First-principles data

cubic Cs2PbBr6 in Fm-3m by r2SCAN+rVV10 => density 4.94 g/cm³, energy above competing phases 2 meV/atom, cohesive energy 2.82 eV/atom
monoclinic Na2Mn(SO4)2 in C2/c by r2SCAN+U => density 3.07 g/cm³, energy above competing phases 1 meV/atom
hexagonal BaZnSiO4 in P63 by r²SCAN => density 4.70 g/cm³, energy above competing phases 10 meV/atom, cohesive energy 5.59 eV/atom
β-SnB4O7 by GGA-PBEsol => density 4.46 g/cm³, energy above competing phases -23 meV/atom; vs lab value: density = 4.44 g/cm³ (β, calculated from X-ray cell)